Sc_Ga-V_N in wurtzite gallium(III) nitride (charge -1, spin 1, about Cs symmetry, nucleus: N with 4 Ga at 1.92 to 2.00 Å, 3.64 Å from the atom with the most spin, mean of 4 alike) was studied in r2SCAN on HSE06 geometries (remark: the ground state is unsure), where its ¹⁴N quadrupole coupling constant e²qQ/h equals -0.19 MHz and its spin density integrated over the atom's Voronoi cell equals 0.075 electrons.
Zr_Al-Zr_Al in wurtzite aluminium nitride (charge +1, spin 1/2, about Cs symmetry, nucleus: N with 2 Al at 1.85 to 1.87 Å and 2 Zr at 2.06 to 2.07 Å, 2.06 Å from the atom with the most spin) was studied in r2SCAN on HSE06 geometries, where its ¹⁴N quadrupole coupling constant e²qQ/h equals 0.83 MHz and its spin density integrated over the atom's Voronoi cell equals 0.067 electrons.